Simulation summary

Compound & Symmetry & System & Functional & Remark & Result \\
\hline
Br-covered Nb(110) at a coverage of 6.5 Br atoms/nm², starting from the clean surface & - & in-plane supercell area: 0.92 nm2 & r²SCAN+rVV10 & - & ⟨q_Bader⟩ before modification, surface Nb sites taking up 1 added Br -0.10 e; avg. Bader partial charge, surface Nb carrying 1 added Br, after modification 0.19 e; average initial length of the Nb–Nb back bonds left unbroken by the modification, for surface Nb atoms that bond to 1 added Br 2.827 angstrom; average length of the unbroken Nb–Nb back bonds after surface modification, for surface Nb atoms with 1 added Br attached 2.828 angstrom \\
α-stannous oxide & P4/nmm & K atom occupying a Sn lattice site adjacent to a H interstitial defect, charge 0, atom: O with 1 H at 0.98 Å, 3 Sn at 2.28 to 2.39 Å and 1 K at 2.79 Å, 1.0 Å from the defect & PBEsol ΔSCF on r²SCAN geometries & such values missed their lab check & O 1s binding energy shift with respect to the pristine bulk 1.27 eV \\